Calculated properties

According to CCSD(T)//ωB97X-D3(BJ), the gas-phase dissociation Nb(vinyl)F4 → Nb(vinyl)F3 + F (remark: not checked against measurements) has a bond dissociation energy D_0 of 5.36 eV.

According to RPBE//rev-vdW-DF2, the surface reaction N<sub>2</sub>H<sub>4</sub>(ads) → 2 NH<sub>2</sub>(ads) on Ru(10-15) with 1.8 EtCp per nm² coadsorbed (surface cell area 1.69 nm²) has an activation energy from the adsorbed reactant of 0.13 eV and a reverse activation barrier from the separately adsorbed products of 2.79 eV.

At the r²SCAN level, germanium at the coincidence-lattice interface of copper (111) with the aluminum-terminated (0001) face of α-phase Al<sub>2</sub>O<sub>3</sub> (most stable site, solute coverage 1 atom per 0.72 nm², 13:4 coincidence cell, 13.9° rotation, Al<sub>2</sub>O<sub>3</sub> strained -4.2% and -4.2%) (remark: an idealized interface, with no sites tried inside the Al2O3) shows a closest Ge-Cu separation at the solute atom of 2.25 Å, a Bader charge of the Ge solute of -0.07 e and a Voronoi volume V<sub>V</sub> of solute Ge of 12.2 Å^3.

According to binary-encounter-Bethe (BEB) theory on G0W0 levels//ωB97X-D3(BJ), gaseous Ga(C5Me5) (name: (pentamethylcyclopentadienyl)gallium) (remark: this method missed its lab check) has a peak total electron-impact ionisation cross-section of 30.5 Å².

At the rev-vdW-DF2 level, atomic C adlayer on Al-terminated Ni<sub>2</sub>Al<sub>3</sub>(10-11) (surface cell area 1.21 nm²) (remark: not checked against measurements; the surface itself rearranges) shows an adlayer formation energy per adsorbate at 9.9/nm², with gaseous CH<sub>4</sub> and H<sub>2</sub> as reference states of 1.93 eV and an adlayer formation energy per adsorbate at 12.4/nm², with gaseous CH<sub>4</sub> and H<sub>2</sub> as reference states of 2.19 eV.

According to r²SCAN, a Zn atom (bonded to 5 O; 2.54 Å from the defect) at interstitial H (charge +1; as a hydroxyl; nearest metals Zn at 2.5 Å, Ga at 2.6 Å, In at 2.6 Å, Ga at 2.8 Å and Ga at 2.8 Å) in amorphous In-Ga-Zn oxide (In:Ga:Zn = 1:4:1) (remark: such values missed their lab check; a learned potential made the glass; includes a lasting rearrangement of the glass) has a ⁶⁷Zn quadrupole coupling C_Q (eQV_zz/h) of 15.2 MHz and a quadrupolar asymmetry parameter η<sub>Q</sub> of 0.12.

At the r²SCAN ΔSCF level, the O atom (of those within 4 Å) whose 1s level changes most at an O vacancy holding one H (charge +1) in amorphous 3:2:1 indium-gallium-zinc oxide (remark: not checked against measurements; a learned potential made the glass; some sites include a lasting rearrangement of the glass) shows a dispersion (1 s.d.) of oxygen 1s core-level shifts among 25 sites of 0.55 eV.

According to r²SCAN, an H atom (neighbours Ga at 1.69 Å (which has 3 O), Ga at 1.78 Å (4 O), Ga at 2.10 Å (3 O); nearest O at 2.46 and 2.48 Å) at an O vacancy holding one H (charge 0; as H on metal; the missing O was bonded to 3 Ga; nearest metals Ga at 1.6 Å, Ga at 1.7 Å, Ga at 2.3 Å, Ga at 3.3 Å and Ga at 3.4 Å) in amorphous Ga-Zn oxide (Ga:Zn = 5:1) (remark: a learned potential made the glass; this form is never the stable one in HSE06) has a s contribution to the local spin moment in the PAW sphere of 0.069 electrons.

According to r²SCAN+rVV10, Ti(OiPr)4 adsorbed on bare β-Si3N4(0001) (0.67 intact molecules per nm²) (remark: not checked against measurements; the surface is metastable, as it has a lower form) has a ΔE<sub>ads</sub> (negative means binding) of -6.26 eV.

According to HSE, the complex formed by Ga incorporated on the Al sublattice and C incorporated on the O sublattice (Ga<sub>Al</sub>–C<sub>O</sub>) in α-Al<sub>2</sub>O<sub>3</sub> (charge -1, spin 1/2, about C1 symmetry, nucleus: Ga with 1 C at 1.86 Å and 5 O at 1.92 to 2.20 Å, part of the defect, 1.86 Å from the atom with the most spin) (remark: the isotropic part lacks core polarization) has a ⁶⁹Ga principal hyperfine coupling constant (smallest in magnitude) of -83.2 MHz, a gallium-69 hyperfine parameter along the principal axis of second-strongest coupling of -111 MHz and a ⁶⁹Ga A-tensor eigenvalue of largest magnitude of -113 MHz.

According to GGA-PBEsol, Co diffusion along the Σ5 (310)[001] symmetric tilt grain boundary in fcc Rh (remark: the same calculation in r2SCAN missed its lab check; may depend on the cell's width) has a Q along [001] (formation + migration) of 2.11 eV, a Q along [1-30] (formation + migration) of 1.68 eV, an activation energy difference relative to bulk diffusion, along the easiest direction of -2.11 eV and a Q<sub>gb</sub> − Q<sub>v</sub> + E<sub>seg</sub> (minimum over directions, E<sub>seg</sub> < 0 for segregation) of -2.30 eV.

According to binary-encounter-Bethe (BEB) theory on G0W0 levels//ωB97X-D3(BJ), gaseous AlMeI (name: iodo(methyl)aluminium) (remark: this method missed its lab check) has a peak total electron-impact ionisation cross-section of 12.6 Å².

According to rev-vdW-DF2, an ordered monolayer of the aminosilane C15H36N2Si (O-H* + R-SiMe2(NMe2) → O-SiMe2R* + HNMe2, R = 11-aminoundecyl) on 4H-SiC(0001), with one OH on each top Si atom (Γ = 2.44 molecules nm⁻², 1/cell) (remark: not checked against measurements; on the hexagonally stacked one of this polytype's two terraces) has a ΔE<sub>rxn</sub> per molecule (vs uncoated surface + gas, negative if favourable) of -0.88 eV and a ΔE<sub>rxn</sub> per unit area (vs uncoated surface + gas, negative if exothermic) of -2.1 eV/nm².

According to DD-PBE0 on HSE06 geometries, Hg incorporated on the Ge sublattice (Hg<sub>Ge</sub>) in rutile GeO<sub>2</sub> (#136) (charge 0, spin 1, about D2h symmetry, nucleus: Ge with 6 O at 1.87 to 1.89 Å, 3.47 Å from the atom with the most spin, mean of 4 alike) (remark: the isotropic part lacks core polarization) has an a<sub>iso</sub>(⁷³Ge) of 1.84 MHz and a ⁷³Ge axial hyperfine parameter b (defined by A∥ = a + 2b) of -0.09 MHz.

At the LAK ΔSCF on r²SCAN geometries level, an O atom (bonded to 3 Al at 1.80 to 1.82 Å; 5.2 Å from the defect's centre; 3.8 Å into the amorphous Al2O3 from the electrode's outer plane) at an O vacancy (2.0 Å into the amorphous Al2O3 from the electrode's outer plane) in a stack of amorphous Al<sub>2</sub>O<sub>3</sub> sandwiched between TaN(001) electrodes with 4.8 additional O atoms/nm² (remark: atoms' shifts narrowly missed their lab check; one small model of the interface; the stack has a lower, rebuilt form; includes a wider rearrangement of the stack) shows a ΔE<sub>B</sub>(O 1s) relative to the same atom in the defect-free system of 0.08 eV.

According to DD-PBE0 on HSE06 geometries, Mg on Ga's site next to Sn on Ga's site in beta-Ga2O3 (C2/m) (charge +1, spin 1/2, on the Ga site with 6 O at a mean 2.00 Å and the Ga site with 6 O at a mean 2.00 Å, about C1 symmetry, nucleus: O with 3 Ga at 1.85 to 1.93 Å, 2.76 Å from the atom with the most spin) has an a<sub>iso</sub>(¹⁷O) of -5.31 MHz, an anisotropic ¹⁷O hyperfine coupling constant b (A∥ = a + 2b) of -5.72 MHz, an oxygen-17 quadrupole coupling constant (QCC) of 6.66 MHz and a spin-up minus spin-down electron count in the atom's Voronoi cell of 0.029 electrons.